When the (10-10) surface of Zr6CuAs2 (P-62m) (19.2 Å film) is calculated with PET-OMAD-S (machine-learned potential), the surface energy is 1.7 J/m2.
We ran r²SCAN on a gallium substitutional on tin (Ga_Sn) in a sheet of HfSn2S6 (1 in 8) and found that its lattice constant a is 6.320 Å, its height between the outermost atoms is 2.948 Å, its mean distance from the doped site to its 6 nearest neighbours is 2.494 Å and its change in area per atom is -1.510 %.
When a CaMgGe(100) slab (Pnma) (18.5 Å film) is calculated with r2SCAN+rVV10, the ionization energy is 2.2 eV.
When a Ti2Cr2C3N(11-20) slab (R-3m) (4.4 Å film) is calculated with HSE06 (remark: doubtful: it includes the strain energy of another functional's geometry), the surface energy is 3.0 J/m2.
We ran HSE06 on a Hf2Au2In(101) slab (P4_2/mnm) (10.2 Å film) and found that its theoretical band gap is 0.0 eV.
When a cobalt substitutional on nickel (Co_Ni) (12-fold site) in LaNi6Cu6 (C2/m) (1 in 12) is calculated with HSE06 (remark: doubtful), the net spin moment of the cell is 9.126 μB.
We ran r2SCAN+D3(BJ) on a neutral silicon monovacancy (V_Si) (site 4 of 6) in Si8C7Ge (Pmm2) (32-atom cell) and found that its density of states within about 0.4 eV of the Fermi level is 0.138 states/eV per atom.
When In2Ga6As2Bi5Sb (Fmm2) is calculated with r²SCAN, the density of states within about 0.4 eV of the Fermi level is 0.094 states/eV per atom and the energy of mixing from InGa3AsSb3 and InGa3AsBi3 in the Pmm2 structure is 2.338 meV/atom.
When Pd3In (Pm-3m) is calculated with TM, the density of states within about 0.4 eV of the Fermi level is 0.758 states/eV per atom.
We ran r2SCAN+D4+SOC on a CaBiO2Cl(010) slab (P2_1/m) (4.1 Å film) and found that its electron affinity is 3.0 eV.
When a Mg2Ga(0001) slab (P6_3/mmc) (21.6 Å film) is calculated with HSE06, the density of states within about 0.2 eV of the Fermi level is 0.320 states/eV per atom.
We ran GGA-PBEsol on BaSr3RhAu (Pmm2) and found that its energy of formation is -0.3 eV/atom.